{"formula": "BaLaCuO4", "sg": "I4mm", "case": "neutral O vacancy (next to 1 Cu and 1 La), 35-atom cell, from the pure elements", "xc": "GGA-PBEsol", "formation enthalpy [eV]": 2.27}
{"formula": "Sc8Te", "sg": "P-62m", "case": "(10-10) surface, 14.5 Å film", "xc": "r²SCAN+SOC", "average DOS within approximately ±0.2 eV of the Fermi level [states/eV per atom]": 1.223}